Simulation summary

When CH2CCH adsorbed on Si-terminated CoSi2(111) is calculated with rev-vdW-DF2, the net Bader charge on the adsorbate is -1.95 e, the work function change on adsorption (one adsorbate per 1.12 nm²) is -0.34 eV and the highest harmonic wavenumber of the adsorbate is 3031 cm-1.
When the reaction [C6H4N3]H* + Hf(NMe2)4 → [C6H4N3]Hf(NMe2)3* + HNMe2 (Hf(NMe2)4 = tetrakis(dimethylamido)hafnium) at a full inhibitor layer of benzotriazole (bound by benzotriazole → C6H5N3*; 2.0 per nm²) on W (110), bare (at a gas pressure of 10 Pa, in a 1.48 nm² simulation cell) is calculated with transition-state theory on r²SCAN+rVV10 (remark: not checked against measurements; with estimated vibrations), the Arrhenius activation energy of the reaction from the adsorbed state (250 °C) is 0.10 eV, the log10 of the prefactor of the reaction from the adsorbed state in s⁻¹ (250 °C) is 8.5, the log10 of the rate constant of the reaction from the adsorbed state in s⁻¹ (250 °C) is 7.5, the log10 of the reverse rate constant in s⁻¹ (250 °C) is 4.4, the Arrhenius activation energy of desorption of the gaseous product (250 °C) is 0.73 eV and the log10 of the prefactor of desorption of the gaseous product in s⁻¹ (250 °C) is 18.2.
When the reaction Si2H6(g) → SiH3* + SiH3* (dissociative adsorption) at the two atoms of one dimer (bare Ge and bare Ge) on otherwise hydrogen-covered Si0.75Ge0.25(001)-(2×1) surface, epitaxially strained to the Si lattice parameter (−1.0%) (2.36 nm² slab cell) is calculated with r²SCAN+rVV10 (remark: one random arrangement of the alloy), the Si-Ge distance at the transition state (a bond that the reaction forms, shorter of two) is 2.79 Å, the Si-Ge distance at the transition state (a bond that the reaction forms, longer of two) is 3.41 Å, the Si-Si distance at the transition state (a bond that the reaction breaks) is 2.49 Å and the lower bound on the transition state's imaginary frequency is 111 cm-1.
We ran ωB97M-V//ωB97X-D3(BJ) on gaseous IrMe (name: methyliridium) and found that its change in the cation's energy on relaxing from the neutral's geometry is -0.01 eV and its change in the anion's energy on relaxing from the neutral's geometry is -0.02 eV.
When a substitutional carbon impurity at the oxygen site neighboring a substitutional magnesium impurity at the zirconium site in monoclinic ZrO2 (P2_1/c) (charge +2, at a 3-fold site of O, C1 symmetry, local vibrational mode: the highest of 3, mainly a stretch of O-C) is calculated with r²SCAN (remark: its lab check passed, but had no case like this), the isotope shift of the harmonic wavenumber (¹³C in place of ¹²C at the defect's C) is -29.7 cm-1 and the isotope shift of the harmonic wavenumber (¹⁸O in place of ¹⁶O at an O 1.30 Å from the defect's C) is -24.4 cm-1.
We ran LC-ωPBE-D3(BJ)/SMD//B3LYP-D4 on Ge–Si bond cleavage in Ge(SiH3)(OH)2-SiH3 (a cluster model of SiGe) by F⁻ in aqueous solution (6 additional explicit water molecules, 1 M etchant, direct pathway without adduct formation) (remark: this method missed its lab check) and found that its Gibbs energy of the reactant complex relative to the separated reactants (25 °C) is 5.3 kJ/mol, its Gibbs energy of the first transition state relative to the separated reactants (Ge-F forms and Ge-Si breaks, 25 °C) is 138.2 kJ/mol, its Gibbs energy of the intermediate relative to the separated reactants (with the bond broken and a new group on the center, 25 °C) is 123.5 kJ/mol, its Gibbs energy of the second transition state relative to the separated reactants (H transfer, 25 °C) is 121.1 kJ/mol and its Gibbs energy of the product complex relative to the separated reactants (25 °C) is 21.3 kJ/mol.
We ran r²SCAN on r²SCAN+rVV10 geometries on a surface O atom (bonded to H and 2 Sr; accepting an H bond from O; level with the surface's top heavy atom; one of 4 alike) of hydroxylated tetragonal SrTiO3(001), SrO-ended, with 3.3 OH that bridge two Sr and 3.3 lattice OH per nm² (remark: the real surface's full reconstruction is left out; the surface is metastable, as it has a lower form) and found that its Bader charge of O (ground state) is -1.40 e and its Bader charge of O (with the core hole, counting its charge) is -0.98 e.
When a Ga atom (bonded to 4 O at 1.84 to 1.95 Å) in low-density a-InGaZnO4 (ρ = 4.75 g/cm³) (undefected host, quenched structure no. 5) is calculated with r²SCAN with semicore states (remark: such values missed their lab check; a learned potential made the glass), the quadrupole coupling C_Q of ⁷¹Ga is 38.8 MHz.
We ran PBEsol ΔSCF on HSE06 geometries on an O atom (bonded to 2 Si at 1.63 to 1.64 Å with an angle of 158°; 2.6 Å from the defect's centre; 0.1 Å into the Si from the Si/SiO2 interface at the channel's upper face) at interstitial H (charge 0; spin moment 1 μB; 0.2 Å into the Si from the Si/SiO2 interface at the channel's upper face) in a stack of HfO2/SiO2 on Si(001) (remark: atoms' shifts narrowly missed their lab check; one small model of the interface) and found that its initial-state part of the O 1s shift (relative to the same atom without the defect) is 0.10 eV and its final-state (screening) part of the O 1s shift (relative to the same atom without the defect) is 0.02 eV.
When a substitutional arsenic impurity at the indium site in zinc blende InP (F-43m) (charge state 0, 1×10²⁰ defects per cm³) is calculated with HSE06 (partly with r²SCAN force constants) + T-matrix and Boltzmann transport (remark: the same calculation in r2SCAN missed its lab check; from a small supercell, whose images affect the defect strongly), the mean phonon-defect scattering rate (0.5 THz) is 0.80 ns⁻¹, the mean phonon-defect scattering rate (1 THz) is 28 ns⁻¹, the mean phonon-defect scattering rate (1.5 THz) is 170 ns⁻¹, the mean phonon-defect scattering rate (2 THz) is 58 ns⁻¹ and the mean phonon-defect scattering rate (3 THz) is 61 ns⁻¹.
When P on Se's site in monoclinic As2Se3 (P21/c) (on the 4e site with 2 As neighbours at a mean 2.41 Å) is calculated with r²SCAN+rVV10 with HSE06 band edges (remark: a charge may not be stable; such peaks were too low in GaN; this method missed its lab check on levels), the emission peak if radiative (electron capture at charge 0) is 0.84 eV.
When Hf(HCl)NCl/HfN(100) with mixed Hf/N termination is calculated with RPBE//rev-vdW-DF2 (remark: the same calculation in rev-vdW-DF2 missed its lab check; the program warned about an electronic state), the formation energy (against Hf(s), HCl(g), NH3(g) and H2(g)) is -1.89 eV.
We ran harmonic transition-state theory on optB88-vdW//rev-vdW-DF2 on the reaction Ni(tmeda)Cl* → NiCl* + tmeda* on Ni/Si-terminated NiSi(111) (tmeda: tetramethylethylenediamine) (remark: the same calculation in rev-vdW-DF2 missed its lab check on barriers) and found that its log10 of the forward rate constant in s⁻¹ (200 °C) is 9.3, its log10 of the forward rate constant in s⁻¹ (300 °C) is 10.1, its log10 of the forward rate constant in s⁻¹ (400 °C) is 10.7 and its log10 of the backward rate constant in s⁻¹ (300 °C, per site at unit coverages) is 8.1.
We ran PBE0-D3(BJ)//ωB97X-D3(BJ) on the product complex of the gas-phase ligand exchange Pt(MeCp)(CH3)3 + AlI3 → Pt(MeCp)(CH3)2I + Al(CH3)I2 (total electron spin 0) (remark: not checked against measurements) and found that its enthalpy at 298 K relative to the separated reactants is -93.8 kJ/mol.
When Zr4Al3 (P6/mmm) is calculated with RPBE (remark: not checked against measurements), the ballistic conductance per area (across the (0001) plane) is 0.498 ×10¹⁵ S/m², the ballistic conductance per area (across the (10-10) plane) is 0.341 ×10¹⁵ S/m², the ballistic conductance per area (across the (11-20) plane) is 0.337 ×10¹⁵ S/m², the ballistic conductance per area (across the (10-11) plane) is 0.477 ×10¹⁵ S/m² and the ballistic conductance per area (mean over all planes) is 0.435 ×10¹⁵ S/m².
When gas-phase Cl⁺ formation via e⁻ + PdCl → Pd + Cl⁺ + 2e⁻ is calculated with CCSD(T)//ωB97X-D3(BJ) (remark: not checked against measurements), the thermochemical threshold energy at 0 K is 15.76 eV.
We ran r²SCAN on diffusion of interstitial arsenic in rutile SnO2 (P4_2/mnm) (path: the lowest for long-range travel, charge +3) (remark: depends on the cell's size; a rival form or path lies close; not checked against measurements) and found that its lowest principal value of the saddle's elastic dipole less the ground state's orientation average (positive if it expands the crystal) is -20.1 eV, its middle principal value of the saddle's elastic dipole less the ground state's orientation average (positive if it expands the crystal) is 8.1 eV and its highest principal value of the saddle's elastic dipole less the ground state's orientation average (positive if it expands the crystal) is 19.1 eV.
When the initial uptake of tricarbonyl(2,3-dimethylbutadiene)ruthenium after the inhibitor butanethiol (100 Pa; a layer with a one-molecule gap in each cell wherever it stays) on bare Cu(111) versus methylated amorphous SiO2 (a model of SiOCH), with 2.8 Si-CH3 and 1.4 OH per nm² (precursor at 10 Pa) is calculated with transition-state theory on rev-vdW-DF2//r²SCAN+rVV10 (no better than guessing on published processes) (remark: this method missed its lab check on sticking probabilities; first steps on ideal surfaces, not a film's selectivity; one patch of a glass that a learned potential made; the limits are for a further step that takes 1 s or no time; the slab may have a lower form; this approach missed its lab check on selectivity; uptake on Cu(111) is rough; uptake on SiOCH may be too low), the lower limit of log10 of the uptake rate on Cu(111) over that on SiOCH (250 °C) is -19.9 and the upper limit of log10 of the uptake rate on Cu(111) over that on SiOCH (250 °C) is -17.4.
We ran HSE06 ΔSCF on r²SCAN+rVV10 geometries on an F atom (bonded to Al of the surface) of reacted CF2 (split into CF (on Al and O) and F (on Al)) on clean (0001) face of Al2O3 in the alpha phase (θ = 0.73 nm⁻²) (remark: not checked against measurements; other products may be lower) and found that its core-level F 1s binding-energy shift (relative to F bonded to C in gaseous CF2) is -5.86 eV.
We ran rev-vdW-DF2 on the reaction CH3O* → HCHO* + H* on Si-terminated HfSi(210) (axes b < c < a) (remark: not checked against measurements) and found that its reaction energy (each species adsorbed separately) is 0.56 eV.
When gaseous Co(allyl)(CO)2⁻ (doublet, anion of: (allyl)dicarbonylcobalt) is calculated with ωB97X-D3(BJ), the Hirshfeld charge on the Co atom is -0.07 e, the Hirshfeld charge on the allyl ligand is -0.46 e, the least positive Hirshfeld charge on one carbonyl ligand is -0.25 e, the most positive Hirshfeld charge on one carbonyl ligand is -0.22 e, the Hirshfeld spin population on the Co atom is 0.99 and the Hirshfeld spin population on the allyl ligand is 0.01.
We ran a collision-limit estimate on ωB97M-V//PBE0-D3(BJ) on the gas-phase reaction [Zn(OiPr)2]2 → 2 Zn(OiPr)2 (remark: not checked against measurements) and found that its log10 of an upper bound on the high-pressure rate constant in s⁻¹ (200 °C) is 0.3, its log10 of an upper bound on the high-pressure rate constant in s⁻¹ (300 °C) is 3.8 and its log10 of an upper bound on the high-pressure rate constant in s⁻¹ (400 °C) is 6.3.
We ran r²SCAN on S on the Rh site at the coincidence interface between RhAl(110) and O-terminated α-quartz SiO2(0001) (optimal segregation site, A = 1.25 nm² per solute, coincidence lattice of 10:6 surface meshes, azimuthal rotation 0°, SiO2 strained by 0.9% and -1.1%) (remark: an idealized interface, with no sites tried inside the SiO2; the partner has distorted) and found that its shortest S-Rh distance from the solute is 2.31 Å, its shortest S-Al distance from the solute is 2.68 Å, its shortest S-O distance from the solute is 3.07 Å, its Bader charge of the S solute is -0.58 e and its Voronoi volume of the S solute is 16.8 Å³.
We ran ωB97M-V without VV10//ωB97X-D3(BJ) on gaseous CH2 (name: methylene) and found that its dipole moment is 0.63 D.